Computed values

Formula, Symmetry, System, Method, Remark, Result
Al3GaN3As, No. 156, (0001) plane strained biaxially by -2.4%, HSE06, doubtful, energy difference ΔE with respect to the unstrained lattice 14.80 meV atom⁻¹
SnAuAgO2, No. 15, -, BEEF-vdW, -, formation energy from the elements -0.6 eV/atom
W5Al, P4/mmm, on the lattice of Cr5Al, EV93, -, density of states within about 0.2 eV of the Fermi energy 0.738 states/eV per atom
Zn2CdMg2Te5, No. 160, -, HSE06, -, calculated minimum direct band gap 2.091 eV; hole effective mass (harmonic mean over directions) 0.373 m_0
Sc2OS2, No. 36, -, rVV10, -, lowest zone-centre optic mode frequency (negative when imaginary) 127.3 cm⁻¹
Ag4ScY, No. 12, "(010)-plane biaxial strain: +1.5%, cell clamped out of plane", SevenNet-0 (machine-learned potential), -, energy difference ΔE with respect to the unstrained lattice 4.456 meV atom⁻¹; average in-plane stress (tensile positive) 2.214 GPa
TiScY, No. 107, in the unit cell of YScZr, MS-PBEl, -, density of states within about 0.2 eV of the Fermi energy 1.786 states/eV per atom; mean carrier speed at the Fermi energy 1.843 10⁵ m/s
BiYO2S, No. 156, in the unit cell of LaBiO2S, PBEsol, without LO-TO splitting, maximum zone-center phonon frequency (no LO-TO splitting) 410 cm⁻¹